Calculated properties

When GaSiTe (space group R-3m, #166) is calculated with an optimally tuned hybrid with spin-orbit coupling, the theoretical VBM–CBM gap is 1.02 eV.

When an Ag interstitial defect (Ag_i) in indium disilicate (space group C2/m, #12) is calculated with the study of a defect (r2SCAN, against HSE06's band edges), the defect formation energy for a midgap Fermi level, minimized over the allowed atomic chemical potentials is 2.23 eV and the formation energy of the interstitial with the Fermi level at midgap, referenced to the pure element is 2.23 eV.

We ran GGA-PBEsol on CaPtGe (space group Pnma) and found that its theoretical density is 8.87 g/cc, its energy above the lowest-energy combination of other phases is -29 meV/atom and its electronic density of states at the Fermi level N(EF) is 0.43 per eV per atom.

When CdGa4Sb4Se (space group R3m, #160) is calculated with r2SCAN+rVV10, the compression modulus is 55 GPa.

When ScHf5N5 (space group C2/m, #12) is calculated with r2SCAN+rVV10, the modulus of rigidity is 146 GPa and the E-modulus is 366 GPa.

We ran HSE06, as a correction to r2SCAN+rVV10 on the (111) surface of In4SeS5 (space group Pmmn) (remark: about 0.6 eV more on a face of like energy; a learned potential puts a cut that couldn't be used 0.05 J/m² lower; the crystal distorts in a learned potential) and found that its E_vac − E_VBM (HSE06) is 6.62 eV and its E_vac − EC (HSE06) is 5.36 eV.

We ran r2SCAN+rVV10 on Mg2SCl2 (space group P-3m1) and found that its theoretical density is 2.48 g/cc, its energy above the lowest-energy combination of other phases is 3 meV/atom and its cohesive energy per atom is 3.88 eV per atom.

When the (001) facet of Cs2AgVS4 (space group Fddd, #70) is calculated with r²SCAN, the surface energy is 0.13 J/m^2.

When the (11-22) facet of Mn3N (space group P6_322, #182) is calculated with r²SCAN, the WF is 3.67 eV.

We ran r2SCAN+rVV10 on Y3GaO6 (space group R-3, #148) and found that its net spin moment is 0.00 Bohr magnetons per atom.

We ran r2SCAN+rVV10 on Cu2HgIn2S5 (space group Cm) and found that its minimum site-exchange energy of two unlike atoms is 0.06 eV.

When YInSe2 (space group R-3m, #166) is calculated with evGW0, the theoretical VBM–CBM gap is 1.70 eV.

When rooseveltite (bismuth(III) arsenate) is calculated with the study of doping limits (r2SCAN, against HSE06's band edges), the p-type dopability limit above the valence band edge is 1.56 eV.

When HfRhSi (space group Pnma) is calculated with GGA-PBEsol, the modulus of rigidity is 107 GPa and the E-modulus is 274 GPa.

When Zn12Ti23SnO60 (space group Cm, #8) is calculated with r²SCAN, the theoretical density is 3.86 g/cc, the energy above the lowest-energy combination of other phases is 127 meV/atom and the cohesive energy per atom is 5.86 eV per atom.

When the (110) facet of Sc2BC2 (space group I4/mmm, #139) is calculated with RPBE, the DFT-RPBE adsorption energy E_ads of H is -0.42 eV.

We ran r2SCAN+rVV10 on fcc palladium and found that its E_form is 0.00 eV per atom.

When DyCu2Ge2 (space group I4/mmm, #139) is calculated with GGA-PBEsol, the compression modulus is 116 GPa.

We ran r²SCAN on Li5YS4 (space group P2/m, #10) and found that its net spin moment is 0.00 Bohr magnetons per atom.

When the (013) facet of In3AsS2 (space group Immm, #71) (differently terminated) is calculated with r²SCAN, the surface energy is 0.43 J/m^2.

When Sr2Rh3Ge (space group R-3m, #166) is calculated with r²SCAN, the modulus of rigidity is 45 GPa and the E-modulus is 118 GPa.

When Sm3Pt8Ge3 (space group C2/m, #12) is calculated with r²SCAN, the atomic volume is 18.6 Å^3/atom.

As measured, RhP2 (P21/c) has a density of 6.12 g/cm³ (arsenopyrite, 298 K). When CoSb2-type rhodium diphosphide is calculated with r²SCAN, the theoretical density is 6.04 g/cc, the energy above the lowest-energy combination of other phases is -38 meV/atom and the cohesive energy per atom is 4.81 eV per atom.

When Tl2Se2S (space group P21/c) is calculated with HSE, the theoretical VBM–CBM gap is 0.90 eV.